Calculated properties

In4Al2P3Sb2As [#146] / MS0 (remark: doubtful: the gap is so narrow that the bands may be inverted) / conduction-band effective mass: 0.09 m_e
EuCrO4 [I41/amd], (100) surface, 7.3 Å film / DFT-HSE06 / highest spin magnetic moment among all atomic sites: 6.056 Bohr magnetons
TiMoTaC3 [C2/m] / DFT-PBEsol / calculated bandgap energy: 0.00 eV
Pt3In [#194], neutral antisite Pt on the In sublattice, 24-atom cell / DFT-r2SCAN / density of states within about 0.4 eV of the Fermi energy: 0.883 states/eV per atom
CuRh2O4 [#227], F substituting for O, 1 in 16 / DFT-r2SCAN / M_tot per cell: 2.99 Bohr magnetons / highest spin magnetic moment among all atomic sites: 0.390 Bohr magnetons
CoIrCu4In6 [C2/m] / DFT-r2SCAN / theoretical density: 10.17 g/cm³ / average nearest-neighbor distance: 2.711 Å / cell parameter a: 13.54 Å / lattice parameter b: 4.507 Å / lattice constant c: 7.813 Å / β (conventional cell): 125.2 °
MgCoB [P4/nmm] / r²SCAN-L / density of states within about 0.4 eV of the Fermi energy: 0.266 states/eV per atom
Cu4Ag2Al9 [#5] / DFT-r2SCAN / V/N: 14.6 Å³ per atom
MnSbSe2Br [Pnma], (010) surface, 7.9 Å film / DFT-PBEsol (remark: not the ground state) / E_vac − E_CBM: 4.36 eV
Cs2SeTeS [#9] / DFT-HSE06 / calculated bandgap energy: 1.65 eV
TaS2 [#166], Zn substituting for Ta, 12.5% Zn / rev-vdW-DF2 (remark: doubtful) / density of states within about 0.4 eV of the Fermi energy: 0.376 states/eV per atom
Ag2In [#187], neutral Ag vacancy (site 3 of 4), 48-atom cell / DFT-r2SCAN (remark: doubtful) / density of states within about 0.4 eV of the Fermi energy: 0.245 states/eV per atom
TiIr2 [#12], Fe substituting for Ir (next to 7 Ir and 5 Ti), 1 in 24 / PET-OMat-S (machine-learned potential) / substitution energy E_sub: 0.91 eV
TaIrRh [#194], (10-10) slab, 7.6 Å film / rMS-RPBEl / density of states within about 0.2 eV of the Fermi energy: 0.677 states/eV per atom
CuIn6Sb2 [P-62m] / MACE-MPA-0 (machine-learned potential) / c11: 48.31 GPa / c12: 52.45 GPa / c13: 34.68 GPa / c33: 43.31 GPa / c44: 8.94 GPa
InCu3O2 [#64], (110) slab, 9.2 Å film / DFT-PBEsol / E_vac − E_VBM: 4.70 eV
NaSrTa2O6 [#65], neutral O vacancy (site 1 of 3), 30-atom cell, from the pure elements / DFT-PBEsol / energy of formation: 6.60 eV
MgSc2Au4Al [#166] / BEEF-vdW / density of states within about 0.4 eV of the Fermi energy: 0.474 states/eV per atom
Ni2InO4 [#141], S substituting for O, 1 in 16 / DFT-HSE06 / DOS spin polarization near E_F: 100 % / M_tot per cell: 12 Bohr magnetons / highest spin magnetic moment among all atomic sites: 1.713 Bohr magnetons
TlInTiF6 [#8], (010) slab, 6.0 Å film / HISS / E_vac − E_CBM: 2.76 eV
RuAl2 [#139], Zr substituting for Ru, 1 in 9 / TPSS (remark: doubtful: the moment doesn't fit the electron count, so bands are partly filled on this k-mesh) / M_tot per cell: 0.721 Bohr magnetons / highest spin magnetic moment among all atomic sites: 0.242 Bohr magnetons
ordered Cu2MgSi0.5Ge0.5Se1.5S2.5 [#8] / PET-OMAD-S+D3(BJ) (machine-learned potential) / V/N: 19.1 Å³ per atom
Sc2RuZn4 [#129], Cd substituting for Zn, 1 in 16 / AM05 / density of states within about 0.4 eV of the Fermi energy: 0.298 states/eV per atom
Ag2IrF6 [#162], Co substituting for Ag, 1 in 6 / N12 / density of states within about 0.4 eV of the Fermi energy: 0.634 states/eV per atom / DOS spin polarization near E_F: -45.65 % / M_tot per cell: 5 Bohr magnetons / highest spin magnetic moment among all atomic sites: 2.588 Bohr magnetons